BiSeBr in P3m1, sheet, 2 layers by TPSS (remark: doubtful) -> ionization potential 5.91 eV
orthorhombic MoP₂ in Cmc2₁, arsenic on the molybdenum site (As_Mo), x_As = 25% by WC -> DOS within ~0.4 eV of E_F 0.290 states/eV per atom
Ca2Rh in I4/mcm, (101) surface, 4.6 Å film by r2SCAN -> average distance from each atom to its closest neighbor 2.706 Å, separation of the film's two opposite outermost atomic planes 3.148 Å, minimum atomic pair distance r_min 2.634 Å
ScHfZr2N in P2/m, Sn substituting for Zr, 1 in 12 by r2SCAN -> substitution energy E_sub 1.08 eV
Co2Pd3Ni in P3m1, (11-20) surface, 6.6 Å film by r2SCAN -> surface energy per unit area 1.84 J/m2
tetragonal AlGa₂In₂As₅ in I4̄m2, magnesium on the indium site (Mg_In), 1-in-6 replacement by HSE06 -> calculated largest spacing between adjacent energy levels near the Fermi level 1.079 eV, calculated electronic gap between occupied and empty levels 0.000 eV
orthorhombic Sn₂ZnMg₃O₈ in Imm2, neutral vacant oxygen site (Vac_O) (next to 1 Mg, 2 Sn and 1 Zn), 28-atom simulation cell, with respect to the elemental phases by HSE06 (remark: doubtful: it includes the strain energy of another functional's geometry) -> energy of formation 4.71 eV
AgSi2As3 in Cc by r2SCAN -> heat of formation -0.02 eV atom⁻¹
SrRuAgP in P4/nmm, neutral Ru vacancy, 32-atom cell by r2SCAN -> average outward breathing displacement of the defect's nearest neighbours -0.091 Å, max. displacement of host atoms 0.096 Å
trigonal FeOsBaO₆ in P312, neutral argon interstitial defect (Arᵢ), supercell size: 27 atoms by r2SCAN -> max. displacement of host atoms 0.447 Å
orthorhombic Al₃Ni in Pnma, silicon on the nickel site (Si_Ni), 1-in-8 replacement by HSE03+SOC -> DOS within ~0.4 eV of E_F 0.224 states/eV per atom
cubic ZnMg₃O₄ in P4̄3m, copper on the zinc site (Cu_Zn), 1-in-4 replacement by HSE06 (remark: doubtful: the run may have ended in a false, metastable or unconverged electronic or spin state) -> calculated largest spacing between adjacent energy levels near the Fermi level 2.204 eV, calculated electronic gap between occupied and empty levels 1.031 eV
CdHg2Zn2Te5 in R3m by Stillinger-Weber (force field) -> B_0 47 GPa
Ti7Cu3Al4 in P4mm, Nb substituting for Ti (site 3 of 7), 14.3% Nb by r2SCAN -> a 2.799 Å, unit-cell edge length c 27.26 Å, average nearest-neighbor distance at the 12-coordinate dopant site 2.775 Å, relative variation of the volume per atom 0.625 %
tetragonal Sn₂Rh₂Sr in I4/mmm, (1 0 0) surface plane, film thickness 8.8 Å by PBEsol -> workfunction 3.89 eV
tetragonal Ag₃CrS₄ in I4̄2m, neutral vacant silver site (Vac_Ag) (site 1 of 2), 32-atom simulation cell, with respect to the elemental phases by rVV10 (remark: doubtful: it includes the strain energy of another functional's geometry) -> energy of formation 0.51 eV